Experiment gives unstrained Ga2S3 (Cc) a band gap of 3.2 eV. monoclinic Ga$_{2}$S$_{3}$ (space group Cc) (+2.4% biaxial strain in the (001) plane, other dimensions held) was studied in HSE, where its theoretical energy band gap equals 2.9 eV.
PdNb$_{2}$Zr$_{2}$ (space group I4/mmm) was studied in rev-vdW-DF2, where its theoretical energy band gap equals 0.0 eV.